Computed values

InSn2Bi (Pmmn) by r²SCAN+rVV10 -> occupied Sn 5p band centre relative to EF -3.15 eV, occupation n_6s per Bi atom 1.8, occupied Bi 6s band centre relative to EF -10.85 eV, occupation n_6p per Bi atom 3.1, occupied Bi 6p band centre relative to EF -2.84 eV
Nb2NiSe4S2 (C2/m) by r²SCAN+rVV10 -> occupied S 3p band centre relative to EF -3.69 eV
Y6PtP2Se3 (C2/m) by r2SCAN meta-GGA -> occupied Se 4p band centre relative to EF -4.53 eV
HfNbCAs (P63mc) by r2SCAN meta-GGA -> occupied As 4s band centre relative to EF -11.54 eV, occupation n_4p per As atom 3.6, occupied As 4p band centre relative to EF -3.57 eV
Cu2MgGaS4 (I-42m) by r2SCAN meta-GGA -> occupied S 3p band centre relative to EF -3.31 eV
PbNb5Se8 (C2/m) by r2SCAN meta-GGA -> occupied Se 4p band centre relative to EF -4.05 eV
CuGa2Se4 (I-42m) by r2SCAN meta-GGA -> occupied Se 4p band centre relative to EF -2.76 eV
CeAgAs2 (P4/nmm) by r2SCAN meta-GGA -> occupied As 4s band centre relative to EF -10.62 eV, occupation n_4p per As atom 3.6, occupied As 4p band centre relative to EF -2.62 eV